## corundum (aluminum oxide), Fe(Al) defect, charge -2, spin 3/2, about C3 symmetry, nucleus: O with 3 Al at 1.77 to 1.87 Å and 1 Fe at 2.02 Å, 2.02 Å from the atom with the most spin, mean of 3 alike
DD-PBE0 on HSE06 geometries results
isotropic ¹⁷O hyperfine coupling a: -6.76 MHz
axial ¹⁷O hyperfine coupling b (A∥ = a + 2b): -1.46 MHz
quadrupole coupling eQVzz/h of ¹⁷O: 2.18 MHz
net spin on the atom (in its Voronoi cell): 0.023 electrons

## monoclinic hafnia (space group P21/c, no. 14), Ru(Hf) defect, charge +2, spin 1, about C1 symmetry, nucleus: O with 1 Ru at 2.11 Å, 3 Hf at 2.21 to 2.29 Å and 2 O at 2.38 to 2.39 Å, 2.11 Å from the atom with the most spin
DFT-HSE06 results
isotropic ¹⁷O hyperfine coupling a: 2.88 MHz
axial ¹⁷O hyperfine coupling b (A∥ = a + 2b): 5.60 MHz
quadrupole coupling eQVzz/h of ¹⁷O: -7.34 MHz
field-gradient asymmetry η: 0.10
net spin on the atom (in its Voronoi cell): -0.044 electrons
net s spin on the atom (in its PAW sphere): -0.001 electrons

## low quartz (silica), C(O)–Cu(i), charge 0, spin 1/2, about C1 symmetry, nucleus: O with 2 Si at 1.61 Å, 3.36 Å from the atom with the most spin
DD-PBE0 on HSE06 geometries results
isotropic ¹⁷O hyperfine coupling a: -4.30 MHz
axial ¹⁷O hyperfine coupling b (A∥ = a + 2b): -0.95 MHz
quadrupole coupling eQVzz/h of ¹⁷O: -5.64 MHz
net spin on the atom (in its Voronoi cell): 0.010 electrons

## β-gallium(III) oxide (space group C2/m, no. 12), As(O) defect, charge 0, spin 1/2, on the O site with 3 Ga at a mean 1.91 Å, about Cs symmetry, nucleus: O with 3 Ga at 1.86 to 1.95 Å, 2.81 Å from the atom with the most spin, mean of 2 alike
DFT-HSE06 results
remark: this charge is never the stable one
isotropic ¹⁷O hyperfine coupling a: -42.6 MHz
axial ¹⁷O hyperfine coupling b (A∥ = a + 2b): -9.62 MHz
quadrupole coupling eQVzz/h of ¹⁷O: 5.37 MHz
field-gradient asymmetry η: 0.42
net spin on the atom (in its Voronoi cell): 0.064 electrons
net s spin on the atom (in its PAW sphere): 0.005 electrons

## wurtzite ZnO (space group P63mc), Ru on Zn's site, charge +3, spin 1/2, about Cs symmetry, nucleus: O with 1 Ru at 2.01 Å and 3 Zn at 2.06 to 2.08 Å, 2.01 Å from the atom with the most spin
DFT-HSE06 results
isotropic ¹⁷O hyperfine coupling a: -4.02 MHz
axial ¹⁷O hyperfine coupling b (A∥ = a + 2b): -9.50 MHz
quadrupole coupling eQVzz/h of ¹⁷O: -3.98 MHz
field-gradient asymmetry η: 0.52
net spin on the atom (in its Voronoi cell): 0.049 electrons
net s spin on the atom (in its PAW sphere): 0.001 electrons

## InGaZnO4 (IGZO) (space group P2/m, no. 10), O(i) defect, Ga and Zn ordered in rows, charge +1, spin 1/2, about Cs symmetry, nucleus: O with 1 Zn at 2.00 Å and 3 In at 2.15 to 2.18 Å, 3.8 Å from the atom with the most spin, mean of 2 alike
r2SCAN on HSE06 geometries results
remark: the state is in doubt; in a test radical the isotropic part was over 25% off the all-electron value
isotropic ¹⁷O hyperfine coupling a: -6.64 MHz
axial ¹⁷O hyperfine coupling b (A∥ = a + 2b): -6.85 MHz

## HfSiO4 (space group I41/amd), vacancy of Si, charge +1, spin 3/2, about Cs symmetry, nucleus: O with 1 O at 1.31 Å and 2 Hf at 2.15 to 2.79 Å, 5.59 Å from the atom with the most spin
DFT-HSE06 results
remark: this charge is never the stable one; a lower, rearranged state exists; the state is in doubt; the ground state is unsure
isotropic ¹⁷O hyperfine coupling a: -13.6 MHz
axial ¹⁷O hyperfine coupling b (A∥ = a + 2b): -27.6 MHz
quadrupole coupling eQVzz/h of ¹⁷O: -13.8 MHz
field-gradient asymmetry η: 0.78
net spin on the atom (in its Voronoi cell): 0.464 electrons
net s spin on the atom (in its PAW sphere): 0.008 electrons

## ordered Hf0.5Zr0.5O2 (space group Pc, no. 7), O(i)–O(i), polar orthorhombic phase, Hf and Zr in alternate (001) planes, charge +1, spin 1/2, about C1 symmetry, nucleus: O with 2 Hf at 2.04 to 2.15 Å and 1 Zr at 2.19 Å, 2.44 Å from the atom with the most spin
DD-PBE0 on HSE06 geometries results
remark: this charge is never the stable one
isotropic ¹⁷O hyperfine coupling a: -6.48 MHz
axial ¹⁷O hyperfine coupling b (A∥ = a + 2b): -9.84 MHz
quadrupole coupling eQVzz/h of ¹⁷O: 1.22 MHz
net spin on the atom (in its Voronoi cell): 0.057 electrons